α-quartz silicon dioxide (space group P3221), substitutional zirconium impurity at the silicon site, charge -1, spin 1/2, about C2 symmetry, nucleus: O with 2 Si at 1.61 to 1.63 Å, 3.42 Å from the atom with the most spin, mean of 2 alike by HSE06 (remark: a lower, rearranged state exists) -> site-projected net spin of p character (PAW sphere) 0.001 electrons
gas-phase reaction SiF3(OH) → SiF2(OH) + F by a collision-limit estimate on r2SCAN-D4//PBE0-D3(BJ) (remark: not checked against measurements) -> log10 of an upper bound on the high-pressure rate constant in s⁻¹ at 200 °C -55.5, log10 of an upper bound on the high-pressure rate constant in s⁻¹ at 300 °C -42.7, log10 of an upper bound on the high-pressure rate constant in s⁻¹ at 400 °C -33.7
amorphous Al3O3N, one H2O molecule, at one cell's lowest site, centred 2.11 Å from the nearest atom of the undisturbed glass, closest contact H to O 1.58 Å, at rest by r2SCAN+rVV10 (remark: a learned potential made the glass; for the intact gas, which may also react with the glass) -> total Bader charge of the molecule -0.09 e, length of the molecule's longest bond 1.010 Å, max. glass-atom displacement 0.31 Å, deformation energy of the glass 0.88 eV
NO on Ru(10-15) by detailed balance with unit sticking on RPBE//rev-vdW-DF2 (remark: the same calculation in rev-vdW-DF2 missed its lab check on binding energies) -> lg(k_des/s⁻¹) at T = 200 °C -6.4, lg(k_des/s⁻¹) at T = 300 °C -2.3, lg(k_des/s⁻¹) at T = 400 °C 0.5
amorphous ternary oxide containing indium and gallium in a mole ratio of 1 to 1, O atom (bonded to 1 In and 3 Ga; 2.39 Å from the defect) at an O vacancy holding one H (charge +1; as H on metal; the missing O was bonded to 2 In and 2 Ga; nearest metals In at 2.2 Å, Ga at 2.4 Å, Ga at 2.4 Å, In at 2.8 Å and Ga at 3.4 Å) by r2SCAN (remark: not checked against measurements; a learned potential made the glass; without the cell's charged background, about 0.2 eV higher per unit of positive charge; with the core hole its sign may differ) -> initial-state O 1s core-level binding energy shift relative to the O average in the defect-free film 0.04 eV, initial-state chemical shift of the O 1s XPS binding energy from the same atom's defect-free value -0.05 eV
clean W(110) vs. methylated amorphous SiO2 as a proxy for SiOCH, with Si-CH3 and OH densities of 2.8 and 1.4 nm⁻², initial uptake of bis(ethylcyclopentadienyl)ruthenium after the inhibitor acetylacetone (enol) (100 Pa; a layer with a one-molecule gap in each cell wherever it stays), at 10 Pa precursor by transition-state theory on r2SCAN+rVV10 (no better than guessing on published processes) (remark: this method missed its lab check on sticking probabilities; first steps on ideal surfaces, not a film's selectivity; one patch of a glass that a learned potential made; the slab may have a lower form; this approach missed its lab check on selectivity; uptake on SiOCH may be too high; uptake on W(110) may be too high) -> lg of the substrate-to-substrate uptake rate ratio, W(110) divided by SiOCH, T = 250 °C 18.6, lg of the substrate-to-substrate uptake rate ratio, W(110) divided by SiOCH, T = 350 °C 15.6
tetragonal (P42/nmc) Hf0.5Zr0.5O2 doped with W on 6.25% of the cation sites and charge-compensating vacancies on 3.12% of the cation sites, fully relaxed Zr15Hf14W2O64 supercell, one special quasi-random structure by HSE06 on r2SCAN+rVV10 geometries (remark: not checked against measurements; the tetragonal cell is distorted, and is tetragonal only on average) -> offset of the highest occupied level from that of the polar Pca2_1 phase, aligned at the anions -0.20 eV, CBM position referenced to the CBM of the polar Pca21 phase, using anion alignment 0.28 eV
orthorhombic disilicon dinitride oxide (space group Cmc21), substitutional selenium impurity at the nitrogen site by r2SCAN -> Bader charge of the Se atom in charge state +1 -1.40 e, Bader charge of the Se atom in charge state -1 -1.24 e, Bader charge of the Se atom in charge state -3 -1.18 e
RuCp2 adsorbed on Ir(111), with a quarter layer of O in fcc hollows (2×2), coverage 0.98 per nm², intact by r2SCAN+rVV10 (remark: partly dissociated, with a bond stretched by over 18%) -> E_def,surf 0.16 eV, adsorbate distortion energy 1.92 eV, E_int between the deformed adsorbate and surface -3.33 eV, adsorption energy contribution from nonlocal vdW correlation -0.83 eV
a-In-Ga-Zn-O (In:Ga:Zn = 10:1:1) containing an H_i defect, model 1 (177 atoms/cell), Fermi level at E_C, reservoir ½H2 by HISS (remark: a learned potential made the glass; the activation energy is too high, to judge by measurements; the highest saddle's energy is only estimated) -> E_f + E_m (lowest formation energy, long-range migration barrier), q = +1 0.28 eV
gas-phase ZrH2 fragmenting into ZrH and atomic hydrogen by B2GP-PLYP-D3(BJ)//ωB97X-D3(BJ) (remark: not checked against measurements; a ground state's spin is unsure) -> bond dissociation energy at 0 K 2.99 eV
amorphous In-Ga-Zn oxide (In:Ga:Zn = 3:1:2), O atom (bonded to 4 In; to 4 In and 1 Zn without the defect; 2.82 Å from the defect) at an O vacancy holding one H (charge +1; as H on metal; the missing O was bonded to 2 In, 1 Ga and 1 Zn; nearest metals Zn at 2.0 Å, In at 2.1 Å, Ga at 2.3 Å, In at 2.5 Å and Zn at 3.2 Å) by r2SCAN (remark: not checked against measurements; a learned potential made the glass; without the cell's charged background, about 0.2 eV higher per unit of positive charge; with the core hole its sign may differ) -> initial-state O 1s core-level binding energy shift relative to the O average in the defect-free film -0.02 eV, initial-state chemical shift of the O 1s XPS binding energy from the same atom's defect-free value 0.32 eV
P in place of one Ir atom 0.6 Å below the Si-terminated IrSi(011) surface, axes b < a < c, P relaxes off the site by r2SCAN+rVV10 on rescaled rev-vdW-DF2 geometries (remark: the same calculation in rev-vdW-DF2 missed its lab check on pure metals; reference state: a whole plane shifted sideways, so it may depend on the slab's size) -> segregation energy relative to the equivalent site 3.5 Å below the surface (negative if this site is favored) -1.15 eV
isolated neutral P–Cs atom pair, unrestricted formalism, lowest electronic state obtained by scalar-relativistic r2SCAN -> ⟨S**2⟩ at r = 0.25 Å 6.00, ⟨S**2⟩ at r = 0.3 Å 6.00, ⟨S**2⟩ at r = 0.35 Å 2.01, ⟨S**2⟩ at r = 0.4 Å 2.01, ⟨S**2⟩ at r = 0.45 Å 2.01, ⟨S**2⟩ at r = 0.5 Å 2.01
reaction Mo(N(CH3)2)4* + H* → Mo(N(CH3)2)3* + HN(CH3)2* on Mo(110) by optB88-vdW//rev-vdW-DF2 (remark: the same calculation in rev-vdW-DF2 missed its lab check) -> energy barrier measured from the isolated adsorbed reactants 1.42 eV
an intermediate of the gas-phase ligand exchange IrF6 + SiH(CH3)3 → IrHF5 + SiF(CH3)3, quartet, whose only reacting bonds are the old Ir-F and the new Si-F by ωB97X-D3(BJ) -> Ir–F separation for the bond that undergoes scission in the reaction 2.07 Å, Ir–F Mayer BO (bond cleaved in the reaction) 0.31, Si–H separation for the bond that undergoes scission in the reaction 4.46 Å, Si–H Mayer BO (bond cleaved in the reaction) 0.00, distance between the Ir and H atoms that become bonded in the reaction 5.75 Å, bond order (Mayer) of the Ir–H bond formed on going from reactants to products 0.00
interstitial H in amorphous In-Ga-Zn oxide (In:Ga:Zn = 1:2:1), mean over samples by HSE06 (relaxed in HSE06) (remark: a learned potential made the glass; not checked against measurements; the RPA puts such levels lower in energy) -> E_c − E(+1/-1) between the ground-state sites of the two charge states (q = -1: hydride only) -0.62 eV, (+1/-1) charge transition level below the conduction band minimum, between the most stable site of each charge state -0.40 eV
a shorted capacitor of polar (Pca21) Hf0.5Zr0.5O2 (111) between Rh(111) electrodes, 6 cation planes thick, ordered alloy, fcc Rh strained to fit the film, abrupt single-domain model, polarization counted from cubic fluorite, polarized from bottom to top, with one O vacancy just above cation plane 5 from the bottom (by its place in the cubic fluorite), on a site that is threefold in the bulk, one per 45 Å², neutral cell by PBEsol on r2SCAN+rVV10 geometries (remark: not checked against measurements; the defect is spread over several sites) -> defect formation energy of the vacancy (chemical potential from O2 at 0 K, no correction applied) 4.60 eV
shorted PbTiO3 FeCAP (P4mm phase, (001) orientation) with RuO2-terminated SrRuO3(001) on both sides, 21 cation planes thick, ending in PbO, cubic perovskite SrRuO3 strained to fit the film, abrupt single-domain model, planes counted from the interface that the polarization points away from by r2SCAN+rVV10 (remark: not checked against measurements) -> average Bader charge of the cations in cation plane 19 1.43 e, average Bader charge of the cations in cation plane 20 2.29 e, average Bader charge of the cations in cation plane 21 1.43 e
short-circuited Al(001)/PbZr0.5Ti0.5O3(001)/Al(001) capacitor with a tetragonal P4mm film, 17 cation planes thick, ending in (Zr,Ti)O2, ordered alloy, fcc Al strained to fit the film, abrupt single-domain model by HSE06 band edges on the r2SCAN+rVV10 line-up (remark: this method missed its lab check; carriers spilled into the film in r2SCAN+rVV10, so barriers and fields reflect a pinned band edge, not the interface) -> n-type SBH (polarization away from the interface) 0.03 eV, n-type Schottky barrier with polarisation pointing towards the interface 0.94 eV, hole injection barrier at the electrode from which the polarization points away 3.50 eV, Schottky barrier for holes Φ_Bp (P toward the contact) 2.59 eV
interface-adjacent O vacancy in the SiO2/4H-SiC(11-20) heterostructure, 3.9 Å into the amorphous SiO2 from interface 1, at a site bonded to 2 Si, Fermi level at the VBM of 4H-SiC, against O2 molecules by HISS (remark: one site in one model; not checked against measurements) -> formation energy for a defect charge of +1 7.05 eV, formation energy for a defect charge of 0 5.92 eV
TaF5 adsorbed on the N termination of epsilon-TaN(10-11) by rev-vdW-DF2 (remark: some starts fell apart, so it may be short-lived) -> closest Ta(ads)–N(surf) contact 2.19 Å, shortest Ta(adsorbate)–Ta(surface) bond length 2.89 Å, closest F(ads)–Ta(surf) contact 2.05 Å, max. Ta-F bond length (adsorbate) 2.20 Å
W_4 cluster on the clean MgO(100) surface, most stable configuration found, no reaction with the surface by rev-vdW-DF2 (remark: the same calculation in r2SCAN+rVV10 missed its lab check; the flat form isn't level) -> −E_form per atom of the adsorbed cluster, relative to isolated adatoms (positive = stable) 3.29 eV, reaction energy for cluster(N) → cluster(N−1) + isolated adatom, all adsorbed 4.78 eV, formation energy per atom with respect to bulk metal 3.77 eV, cluster binding energy per atom with respect to atoms in vacuum (> 0 if bound) 4.97 eV, splitting energy into 2-atom + 2-atom adsorbed clusters 4.72 eV
Si(111) capped by a monolayer of H, one on each topmost Si, etch step (*Si)3SiBr + Br(g) → (*Si)2SiBr2 + *Si• (Br• breaking the Si-Si back bond), A = 1.15 nm² per surface cell by rev-vdW-DF2//r2SCAN+rVV10 (remark: r2SCAN+rVV10 missed its lab check on barriers; a barrierless path may exist; its electronic state is in doubt; semilocal DFT tends to lower or remove radicals' barriers; the etchant has already bound at the start; the saddle may be that of another motion) -> E_TS − E_IS 0.52 eV, effective barrier, defined as the largest rise from any state to a later state 0.54 eV